{"formula": "C4H6BF4LiO2", "sg": "P2_12_12_1", "xc": "r2SCAN+rVV10 shifted to the HSE06 gap", "refractive index in the long-wavelength limit": 1.46, "ε∞": 2.12, "index of refraction at 589 nm": 1.47, "optical birefringence (λ → ∞)": 0.079, "birefringence (λ = 589 nm)": 0.083, "Abbe no.": 81}
{"formula": "PdSnP", "sg": "P21/c", "xc": "r2SCAN", "P 3p PDOS per atom integrated over occupied states": 3.6, "DOS-weighted average of E − EF over occupied P 3p states [eV]": -3.55}
{"formula": "MgInSn4", "sg": "P21/c", "xc": "r2SCAN", "average net Bader charge per Mg atom [e]": 1.42, "average net Bader charge per In atom [e]": -0.19, "average net Bader charge per Sn atom [e]": -0.31}
{"formula": "Hf2FeCo", "sg": "Fm-3m", "xc": "r2SCAN", "ΔEf [eV atom⁻¹]": -0.28}